At the GGA-PBEsol level, TaNbW2 in P2/m (-3% uniaxial strain along [100], other dimensions held) shows a mean distance to the closest neighbouring atom of 2.696 Å, a minimum distance from Ta to its nearest neighbors of 2.696 Å and a longest Ta–X distance (X = first-shell neighbor) of 2.768 Å.
According to HSE, TaNb₂AsO₁₀ in No. 6 has a calculated min. direct gap of 3.908 eV.
According to GGA-PBEsol, Zr₂OsCu in No. 123 (-0.8% uniaxial strain along [110]) (remark: doubtful: the differences between the cells may be largely numerical noise or rounding) has a density of states N(E) averaged over approximately E_F ± 0.2 eV of 0.799 states/eV per atom and an avg. Fermi velocity v_F of 3.281 10⁵ m/s.
According to r²SCAN, BiLuO₃ in No. 156 has a calculated energy band gap of 2.35 eV.
At the HSE level, Sn3SiC4 in Amm2 (Imm2 order) shows a calculated energy band gap of 1.62 eV.
According to MACE-MPA-0 (machine-learned potential), HfGeN₂ in No. 123 has a bulk modulus of 163 GPa.
According to SevenNet-0 (machine-learned potential), Sr2SnNbO6 in Pmm2 (remark: doubtful) has a formation enthalpy of -2.50 eV per atom.
According to r²SCAN, ordered Nb₀.₄Ta₀.₆C in No. 12 has an atomic volume of 11.2 Å3/atom.